Computed values

Y<sub>2</sub>CI<sub>2</sub> (P-3m1), isolated sheet, 3 layers thick by rVV10 => m<sub>e</sub>* 0.34 m_0
MgHg2S3 (Cmc21), (100) surface, 12.3 Å film by PBEsol => ionization potential (IP) 6.02 eV
kagome-staircase Ni<sub>3</sub>V<sub>2</sub>O<sub>8</sub>, substitutional cobalt impurity at the vanadium site (Co<sub>V</sub>), 1 in every 4 substituted by PBEsol (remark: doubtful) => computed occupied-unoccupied gap 0.000 eV
Y<sub>6</sub>PtIn<sub>2</sub> (P-62m), neutral oxygen interstitial (O<sub>i</sub>), calculated in a cell of 27 atoms by LDA => D(E) averaged from about 0.4 eV below to about 0.4 eV above E<sub>F</sub> 1.210 states/eV per atom
Co<sub>3</sub>Ni<sub>3</sub>Cu (P6<sub>3</sub>/m) by HSE06 => D(E) averaged from about 0.4 eV below to about 0.4 eV above E<sub>F</sub> 0.350 states/eV per atom, spin polarisation near the Fermi level -39.74 %, largest single-site spin moment (m<sub>max</sub>) 2.162 μ_B
Heusler TiNi<sub>2</sub>Sn by HISS => D(E) averaged from about 0.4 eV below to about 0.4 eV above E<sub>F</sub> 0.355 states/eV per atom
Y<sub>4</sub>SnSbSeS (P2/m) by rVV10 (remark: doubtful: it includes the strain energy of another functional's geometry) => ΔE<sub>mix</sub> vs. P2/m Y<sub>4</sub>SnSbSe<sub>2</sub> and P2/m Y<sub>4</sub>SnSbS<sub>2</sub> 1.924 meV/atom
WIrCo<sub>2</sub> (Cmcm) by MACE-MPA-0 (machine-learned potential) (remark: without LO-TO splitting) => ω<sub>max</sub>(Γ) 257 cm-1
2H-WTe<sub>2</sub> (P6<sub>3</sub>/mmc), substitutional arsenic impurity at the tellurium site (As<sub>Te</sub>), 1 in every 16 substituted by PET-OMat-S (machine-learned potential) (remark: doubtful: it includes the strain energy of another functional's geometry) => ΔE<sub>sub</sub> 0.52 eV
double perovskite Sr<sub>2</sub>AlTaO<sub>6</sub> (Fm-3m), substitutional iron impurity at the tantalum site (Fe<sub>Ta</sub>), 1 in every 4 substituted by HSE06 => a-axis length 7.724 Å, average distance from the dopant site to its 6 nearest neighbors 1.863 Å, relative change in mean atomic volume -2.096 %
Na<sub>3</sub>NpO<sub>4</sub> (Fmmm), substitutional nitrogen impurity at the oxygen site (N<sub>O</sub>) (site 2 of 3), 1 in every 16 substituted by HLE16 (remark: doubtful) => total spin magnetic moment of the cell 6.999 μ_B, largest single-site spin moment (m<sub>max</sub>) 2.826 μ_B
FeNi<sub>2</sub> (Cmcm), (001) face, 8.7 Å thick film by r2SCAN+rVV10 => D(E) averaged from about 0.2 eV below to about 0.2 eV above E<sub>F</sub> 0.632 states/eV per atom, spin polarisation near the Fermi level -56.63 %, largest single-site spin moment (m<sub>max</sub>) 3.316 μ_B
orthorhombic Sb<sub>2</sub>O<sub>3</sub> (Pccn), (001) face, 10.8 Å thick film by r2SCAN => ionization potential (IP) 5.37 eV
CoCr<sub>2</sub>Te<sub>4</sub>, film, in (001) orientation,, roughly 12 angstroms thick, using the ordered phase's crystallographic axes, outermost tellurium atoms replaced by sulfur by HSE06 => computed energy band gap 0.00 eV
ZrTiGe<sub>2</sub>O<sub>8</sub> (Cmm2), (010) face, 9.8 Å thick film by HSE06 => surface energy γ 0.88 J/m2
Ba<sub>2</sub>Ag<sub>4</sub>Sn<sub>3</sub>Bi (P-4m2) by r2SCAN => a-axis length 4.870 Å, unit cell dimension c 11.61 Å
Ba6Zn3InGe4 (C2) by LDA (remark: doubtful: it includes the strain energy of another functional's geometry) => ΔE<sub>mix</sub> vs. Immm Ba<sub>3</sub>Zn<sub>2</sub>Ge<sub>2</sub> and Immm Ba<sub>3</sub>In<sub>2</sub>Ge<sub>2</sub> 5.107 meV/atom
CdI2-type NiO<sub>2</sub>, substitutional magnesium impurity at the nickel site (Mg<sub>Ni</sub>), 1 in every 9 substituted by r2SCAN+rVV10 => total spin magnetic moment of the cell 2 μ_B, largest single-site spin moment (m<sub>max</sub>) 0.271 μ_B
ZrNi<sub>4</sub>Cu (F-43m), neutral nickel-on-copper antisite (Ni<sub>Cu</sub>), 24-atom cell, μ<sub>i</sub> = μ<sub>i</sub>(pure element) by HSE06 (remark: doubtful: it includes the strain energy of another functional's geometry) => defect formation energy 0.33 eV
Ta4GaTeSe3S4 (R3m) by PET-MAD-S 1.6 (machine-learned potential) => Debye characteristic temperature from elastic data 226.7 K
Mg<sub>4</sub>PtPdGe<sub>2</sub> (P-6m2), (11-20) face, 4.4 Å thick film by r2SCAN => surface energy γ 1.00 J/m2
Ra<sub>2</sub>TeH<sub>2</sub> (I4/mmm), (101) face, 8.5 Å thick film by HSE06 => ionization potential (IP) 3.13 eV
Fr<sub>3</sub>Cu<sub>3</sub>Sb<sub>2</sub> (R-3m) by PET-MAD-S 1.6 (machine-learned potential) => ΔH<sub>f</sub> -0.25 eV atom⁻¹
La<sub>2</sub>BiTe (R-3m), (11-20) face, 6.9 Å thick film by r2SCAN+D4 => surface energy γ 0.96 J/m2
epsilon-InSe (P-6m2), isolated sheet, 2 layers thick by r2SCAN+D3(BJ) => ionization potential (IP) 5.91 eV
SnGeSb3O10 (C2) by SevenNet-l3i5 (machine-learned potential) => Debye characteristic temperature from elastic data 317.8 K
La3P2S (P-3m1) by r2SCAN+SOC => ΔH<sub>f</sub> -2.09 eV atom⁻¹
NbRh (P2/m), substitutional hafnium impurity at the niobium site (Hf<sub>Nb</sub>) (site 1 of 2), 1 in every 12 substituted by HSE06 (remark: doubtful: the cells may differ in a second way, such as a distortion that only some of them made, so their differences needn't come from the stated change) => ΔE<sub>sub</sub> -1.26 eV
LiSn<sub>2</sub>BiSe<sub>4</sub> (P2/m), neutral lithium-on-bismuth antisite (Li<sub>Bi</sub>), 32-atom cell, μ<sub>i</sub> = μ<sub>i</sub>(pure element) by r2SCAN+SOC (remark: doubtful: it includes the strain energy of another functional's geometry) => defect formation energy -1.49 eV
TaTe<sub>3</sub> (P2<sub>1</sub>/m), neutral tellurium vacancy (V<sub>Te</sub>) (site 5 of 6), 32-atom host supercell, Ta-rich regime by rVV10 (remark: doubtful) => defect formation energy 1.85 eV
VCo<sub>2</sub>Si<sub>3</sub> (R3m), substitutional manganese impurity at the cobalt site (Mn<sub>Co</sub>) (next to 5 Si and 3 V), 1 in every 8 substituted by PBEsol => D(E) averaged from about 0.4 eV below to about 0.4 eV above E<sub>F</sub> 0.645 states/eV per atom
Cr<sub>2</sub>Ag<sub>2</sub>SbS<sub>6</sub> (C2/m), (010) face, 16.1 Å thick film by LDA+U => net spin moment 0.45 Bohr magnetons per atom